Calculated properties

r2SCAN on HSE06 geometries run on alpha-quartz SiO2 in P3221, P on Si's site next to S on O's site, charge 0, spin 1/2, about C1 symmetry, nucleus: Si with 3 O at 1.61 to 1.62 Å and 1 S at 2.06 Å, 3.32 Å from the atom with the most spin (remark: this charge is never the stable one; the isotropic part lacks core polarization) finished: isotropic hyperfine constant a(²⁹Si) = -9.93 MHz, b(²⁹Si) (A∥ = a + 2b) = -1.83 MHz
ωB97M-V/C-PCM//B3LYP-D4 run on F⁻ attack on a SiF₃-Ge(SiH₃)₃ cluster representing SiGe with Si–Ge bond rupture in aqueous medium, 3 further explicit waters, etchant at 1 mol/L, associative path (remark: this method missed its lab check) finished: Gibbs energy of the hydrogen-transfer transition state TS5 referenced to infinitely separated reactants at 25 °C = -21.1 kJ/mol, relative Gibbs energy of the post-reaction complex (25 °C, separated reactants as zero) = -110.0 kJ/mol